Computed values

compound, space group, case, theory, remark, result
Lu4Ca3O9, #155, (11-26) surface plane, r2SCAN, perhaps lowered by a distortion, γ_surf 1.27 J m-2
Fm-3m Cu (100)/C2221 Y3TaO7 (010) Schottky contact, -, -, r2SCAN+rVV10 with HSE06 band edges, this method failed a lab check: a barrier's change between two metals on one substrate, n-SBH 2.15 eV; p-SBH 2.91 eV